Simulation summary

Compound & Symmetry & Case & Method & Result \\
\hline
Ti6VSb2 & P-62m & lead dopant on an antimony site, 1 in 6 & SCAN+rVV10 & substitution energy 0.94 eV \\
BaSnS3 & Pnma & - & HSEsol & onset of strong absorption (10 per μm) 2.818 eV; reflectance at 589 nm 25.09 %; refractive index at 589 nm 3.001; extinction coefficient at 589 nm 0.130; refractive index at 193 nm 2.637; extinction coefficient at 193 nm 2.520 \\
Ga12Al2CN13 & C2 & - & DFT-r2SCAN & lattice constant a 4.472 Å; lattice constant b 31.70 Å; lattice constant c 4.475 Å \\
Mo2S3Se & R3m & neutral S-on-Se antisite (site 1 of 2), 36-atom cell & r2SCAN+D3(BJ) & mean outward shift of the defect site's first shell of neighbours -0.035 Å; largest shift of a host atom 0.038 Å \\